First-principles data

When TlAgTiTe3 [Cmcm] is calculated with r²SCAN (remark: the magnetic order is undecided), the net magnetic moment is 0.0 μB per atom.
We ran r²SCAN on TaW [Pm-3m] and found that its net magnetic moment is 0.0 μB per atom.
When CuNi₈F₂₄ [#1] is calculated with r²SCAN, the net magnetic moment is 0.3 μB per atom.
When Ca₇ScAs₂ [#166] is calculated with r²SCAN (remark: the magnetic order is undecided), the net magnetic moment is 0.1 μB per atom.
When LaAlO₃ [#74] is calculated with r²SCAN, the net magnetic moment is 0.0 μB per atom.
We ran r²SCAN on Cs3WO3N [P212121] and found that its net magnetic moment is 0.0 μB per atom.
We ran r2SCAN+U on Cs₃Mg₃TaW₃O₁₆ [#161] and found that its net magnetic moment is 0.0 μB per atom.
We ran SCAN on CaLaSn₂SiP₃S₁₂ [#1] and found that its net magnetic moment is 0.0 μB per atom.
We ran r²SCAN on Bi₃MgZn₂O₈ [#2] (remark: the magnetic order is undecided) and found that its net magnetic moment is 0.0 μB per atom.
When Ca₂Al₃ [#63] is calculated with r2SCAN+rVV10, the net magnetic moment is 0.0 μB per atom.
We ran r²SCAN on BaCaMgTe3 [Cmcm] and found that its net magnetic moment is 0.0 μB per atom.
When CaCr₃O₄ [#223] is calculated with r2SCAN+U, the net magnetic moment is 0.0 μB per atom.